DFT results

ωB97M-V//ωB97X-D3(BJ) run on the gas-phase dissociative electron attachment e⁻ + AlHEt2 → AlHEt + C2H5⁻ (remark: not checked against measurements) finished: 0 K thermochemical threshold energy = 3.57 eV
r2SCAN-D4//ωB97X-D3(BJ) run on gas-phase F⁺ formation via e⁻ + CF → C + F⁺ + 2e⁻ (remark: not checked against measurements) finished: 0 K thermochemical threshold energy = 23.27 eV
PBE0-D3(BJ)//ωB97X-D3(BJ) run on gas-phase ion-pair dissociation e⁻ + SiFBr → SiBr⁺ + F⁻ + e⁻ (remark: not checked against measurements) finished: 0 K thermochemical threshold energy = 10.23 eV
PBE0-D3(BJ)//ωB97X-D3(BJ) run on gas-phase dissociative ionization e⁻ + dmap → (CH3)2NCH2CHCH3⁺ (rearranged) + O + 2 e⁻, parent molecule: 1-dimethylamino-2-propoxyl radical (remark: not checked against measurements) finished: 0 K thermochemical threshold energy = 8.93 eV
B2GP-PLYP-D3(BJ)//ωB97X-D3(BJ) run on ionizing collision of an electron with a free CH2FCl molecule producing CH2Cl + F⁺ + 2e (remark: this method's mean absolute error is over its lab check's limit) finished: 0 K thermochemical threshold energy = 21.96 eV
PBE0-D3(BJ)//ωB97X-D3(BJ) run on gas-phase dissociative electron attachment e⁻ + Mg(NH2)(NEtMe) → Mg(NH2) + NEtMe⁻ (remark: not checked against measurements) finished: 0 K thermochemical threshold energy = 2.26 eV
ωB97M-V//ωB97X-D3(BJ) run on the gas-phase dissociative ionization e⁻ + TaCl4(OCH2CF3) → TaCl3(OCH2CF3)⁺ + Cl + 2 e⁻ (remark: not checked against measurements) finished: 0 K thermochemical threshold energy = 10.54 eV
PBE0-D3(BJ)//ωB97X-D3(BJ) run on the gas-phase dissociative electron attachment e⁻ + SnMeF → SnF⁻ + CH3 (remark: not checked against measurements) finished: 0 K thermochemical threshold energy = 1.21 eV